Computed values

Formula	Symmetry	Case	Theory	Remark	Result
Au3Ru	Cmmm	-	DFT-HSE06	-	density of states within about 0.2 eV of the Fermi energy 0.289 states/eV per atom; Fermi velocity averaged over the Fermi surface 6.901 10⁵ m/s; G_VRH 61.40 GPa; VRH Young's modulus 166.0 GPa; ν_VRH 0.352; vL (polycrystal) 3.922 km s⁻¹
Ag5SrZn	I-4m2	-	DFT-r2SCAN	-	density of states within about 0.2 eV of the Fermi energy 0.379 states/eV per atom
Al3Co4W	I4/mmm	constrained to the WRu4Al3 lattice	PBEsol+SOC	-	density of states within about 0.2 eV of the Fermi energy 0.417 states/eV per atom; largest on-site spin moment 0.807 Bohr magnetons; largest single-atom μ_orb (magnitude) 0.042 Bohr magnetons
AuPd2Zn3	P4/mmm	at 10 gigapascals	PBEsol+SOC	-	density of states within about 0.2 eV of the Fermi energy 0.285 states/eV per atom
Mo2RhTi2	I4/mmm	-	rSCAN	-	density of states within about 0.2 eV of the Fermi energy 0.428 states/eV per atom
Ag2Ga2STe3	P3m1	-	BEEF-vdW	-	density of states within about 0.2 eV of the Fermi energy 0.757 states/eV per atom
La2Y2Pt2O	I4/mmm	-	DFT-PBEsol	doubtful: the average over energy may be far from the value at the Fermi level itself, and can even change the other way	density of states within about 0.2 eV of the Fermi energy 0.745 states/eV per atom
PtSSnTe3	P3m1	-	r2SCAN+D3(BJ)	-	density of states within about 0.2 eV of the Fermi energy 0.344 states/eV per atom
MgSe2	R-3m	(0001) plane strained biaxially by +3.6%, remaining dimensions unchanged	DFT (LDA)	-	density of states within about 0.2 eV of the Fermi energy 0.142 states/eV per atom; E_strained − E_unstrained 19.50 meV atom⁻¹; average in-plane normal stress (+ tensile, − compressive) 3.281 GPa
MoV4	R-3m	at 4 gigapascals	TM	doubtful: the cell isn't fully relaxed	density of states within about 0.2 eV of the Fermi energy 1.399 states/eV per atom
SnHg4Se4Te	I-4m2	-	DFT-PBEsol	-	density of states within about 0.2 eV of the Fermi energy 0.210 states/eV per atom
LiSrZnF6	P312	-	DFT-PBEsol	-	density of states within about 0.2 eV of the Fermi energy 1.046 states/eV per atom
A15 V3Pt	Pm-3n	+1.5% uniaxial strain along [110], other dimensions held	DFT-r2SCAN	-	density of states within about 0.2 eV of the Fermi energy 1.384 states/eV per atom; E_strained − E_unstrained 3.537 meV atom⁻¹; σ (uniaxial, tension positive) 5.362 GPa
Hf3S	R-3c	constrained to the Ti3S lattice	r2SCAN+rVV10	-	density of states within about 0.2 eV of the Fermi energy 0.446 states/eV per atom
AgAuMgY	F-43m	-	HSEsol	-	density of states within about 0.2 eV of the Fermi energy 0.532 states/eV per atom; Fermi velocity averaged over the Fermi surface 7.296 10⁵ m/s
V4Ir	C2/m	-	DFT-HSE06	-	density of states within about 0.2 eV of the Fermi energy 0.425 states/eV per atom